Task: estimate the harmonic transition-state theory on r2SCAN+rVV10//rev-vdW-DF2 result for the reaction RhCp(CO)2* → Rh(cyclo[CCHCHCHCH])(CO)2* + H* on Rh(211) precovered with 7.9 NH per nm² (A = 1.78 nm²) (remark: the same calculation in rev-vdW-DF2 missed its lab check on clean surfaces' barriers; the barrier may be too low, as DFT didn't follow the whole path; DFT didn't follow the whole path; the saddle is mainly another motion than the bond's breaking; the slab's lower magnetic state isn't used; may be too fast, as any rise to the separated fragments isn't counted).
Answer: log10 of the reactive sticking probability at 300 °C, assuming no blocking by the layer 0.0

Task: estimate the harmonic transition-state theory on rev-vdW-DF2 result for HCHO* dissociation to HCO* + H* on CH2CHCH2/Ir(111) with 2.9 CH2CHCH2 species/nm² (A = 1.03 nm²) (remark: this method missed its lab check on clean surfaces' barriers; any barrier to entering the layer is left out; the saddle is mainly another motion than the bond's breaking).
Answer: log10 of the reactive sticking probability at 300 °C, assuming no blocking by the layer 0.0

Task: estimate the harmonic transition-state theory on rev-vdW-DF2 result for the reaction CH3CH(CH3)OH* → CH3CH(CH3)O* + H* on Ru(0001) precovered with 5.9 Cl per nm² (1.02 nm² cell) (remark: this method missed its lab check on clean surfaces' barriers; any barrier to entering the layer is left out; may be too fast, as any rise to the separated fragments isn't counted).
Answer: log10 of the reactive sticking probability at 300 °C, assuming no blocking by the layer -3.1

Q: What does harmonic transition-state theory on RPBE//rev-vdW-DF2 give for surface decomposition of MoO2(acac)2* to MoO(acac)2* + O* on Mo(110) bearing 24.0 B adatoms per nm² (1.75 nm² cell, acac: acetylacetonate) (remark: the barrier may be too high, as the path starts above the reactants' lowest state; the search may have missed a lower arrangement of the layer; may be too fast, as any rise to the separated fragments isn't counted)?
A: The log10 γ at 300 °C, γ = reaction probability per gas-surface collision is -11.4.

Task: estimate the harmonic transition-state theory on RPBE//rev-vdW-DF2 result for the decomposition of Al(CH3)2Cl* to Al(CH3)2* + Cl* on the Al/Ir termination of IrAl(110) in the presence of preadsorbed aluminum (3.9 atoms/nm²) (A = 1.02 nm²) (remark: may be too fast, as any rise to the separated fragments isn't counted).
Answer: log10 γ at 300 °C, γ = reaction probability per gas-surface collision 0.0